Computed values

optB88-vdW run on CH4N2Se (Pmc2_1) finished: computed band gap = 2.9 eV
HSE06 run on IrPd3 (Pm-3m) finished: average volume per atom = 15 A^3/atom
PET-OMat-S (machine-learned potential) run on Nb2C (Pnnm) finished: ΔHf = -0.5 eV/atom [measured: Nb2C (phase not stated): formation enthalpy = -45.4 kcal/mol, or -0.656 eV/atom (298 K)]
EAM (force field) run on Zr2Mo3Ni (R-3m) (remark: doubtful: it relaxed to a cell whose proportions differ from the given one's by over 8%) finished: shear modulus (VRH average) = 74.22 GPa, Hill-averaged Young's modulus = 197.1 GPa, C11 = 278.1 GPa, C12 = 132.2 GPa, C13 = 146.5 GPa, C33 = 311.9 GPa
PET-OMat-S (machine-learned potential) run on ZrTi3Co2Si2 (Pm) finished: K0 = 147 GPa
GGA-PBEsol run on CdMnSe2 (Cm) finished: average volume per atom = 26 A^3/atom
BLYP run on PbGe3 (P-4m2), +1% biaxial strain in the (110) plane finished: average volume per atom = 31 A^3/atom
HSE06 run on CsPbInCl6 (P312), +1.5% biaxial strain in the (0001) plane finished: unit cell dimension a = 7.320 angstrom, lattice parameter c = 7.364 angstrom, volumetric mass density = 3.244 g/cm³, mean nearest-neighbour distance = 2.696 angstrom, distance from chlorine to the closest atom in its first coordination shell = 2.543 angstrom, first-shell Cl bond distance (max.) = 2.543 angstrom
optB86b-vdW run on ordered PbGe0.75Sn0.25 (Cmm2), +3% biaxial strain in the (100) plane finished: D(E) averaged from about 0.2 eV below to about 0.2 eV above EF = 0.342 states/eV per atom
HSE06 run on PtRhNiAl3 (P4mm), -1.2% uniaxial strain along [110] finished: average volume per atom = 13 A^3/atom
rVV10 run on C6H6GaIO2 (P-1) finished: ΔHf = -0.4 eV/atom
HSE06 run on Pb5MgSe3Te3 (P3m1), -4.5% biaxial strain in the (11-20) plane, other dimensions held (remark: doubtful: two programs disagree under PBEsol) finished: strain energy per atom = 48.09 meV/atom